First-principles data

Hg3Cd8FeTe12 in P1 was studied in r2SCAN+rVV10, where its highest magnetic moment on any atom equals 3.37 μ_B, its magnetisation μ0M equals 0.00 T and its ferromagnetic stabilization energy relative to the lowest competing magnetic order equals -10 meV per magnetic atom.
Within r²SCAN, Cu₂IrO₅ (copper iridium oxide) in C2/c, #15 is found to have a highest magnetic moment on any atom of 0.67 μ_B, a magnetisation μ0M of 0.00 T, a magnitude of the spin polarisation P at the Fermi energy of 0.00 % and a ferromagnetic stabilization energy relative to the lowest competing magnetic order of -36 meV per magnetic atom.
Cs8Au8OsI15Br8 in Cm was studied in r2SCAN+rVV10, where its highest magnetic moment on any atom equals 2.04 μ_B, its magnetisation μ0M equals 0.00 T and its ferromagnetic stabilization energy relative to the lowest competing magnetic order equals -3 meV per magnetic atom.
Within r²SCAN, Cu₂CdO₃ (copper cadmium oxide) in Pmmn, #59 is found to have a highest magnetic moment on any atom of 0.53 μ_B, a magnetisation μ0M of 0.00 T and a ferromagnetic stabilization energy relative to the lowest competing magnetic order of -115 meV per magnetic atom.
Within r2SCAN+rVV10, TaV₃Te₈ (tantalum vanadium telluride) in P6̄m2, #187 (remark: the magnetic order is undecided) is found to have a highest magnetic moment on any atom of 1.29 μ_B, a magnetisation μ0M of 0.07 T, a magnitude of the spin polarisation P at the Fermi energy of 10 % and a ferromagnetic stabilization energy relative to the lowest competing magnetic order of -2 meV per magnetic atom.
orthoferrite TbFeO₃ was studied in r2SCAN+U+rVV10 (remark: 4f moments left out), where its highest magnetic moment on any atom equals 3.93 μ_B, its magnetisation μ0M equals 0.00 T and its ferromagnetic stabilization energy relative to the lowest competing magnetic order equals -214 meV per magnetic atom. Experiment gives it an ordered moment of 8.6 μB (for Tb, 1.5 K, total of two non-collinear modes, neutron diffraction) and a saturation magnetisation of 0.013697 T (weak ferromagnetism of canted antiferromagnet).
Within r²SCAN, the Er-Fe-Co compound ErFe₃Co₂ in P6/mmm, #191 (remark: 4f moments left out) is found to have a highest magnetic moment on any atom of 2.82 μ_B, a magnetisation μ0M of 1.48 T, a magnitude of the spin polarisation P at the Fermi energy of 51 % and a ferromagnetic stabilization energy relative to the lowest competing magnetic order of 124 meV per magnetic atom.
Y₅Nb₂O₁₂ (yttrium niobium oxide) in C2/m, #12 was studied in r²SCAN, where its highest magnetic moment on any atom equals 0.18 μ_B, its magnetisation μ0M equals 0.00 T and its ferromagnetic stabilization energy relative to the lowest competing magnetic order equals -17 meV per magnetic atom.